{"compound": "Hf2Ti7", "space_group": "Amm2", "system": "+2% uniaxial strain along [100]", "method": "DFT (LDA)", "atomic volume [Å³/atom]": 17.2}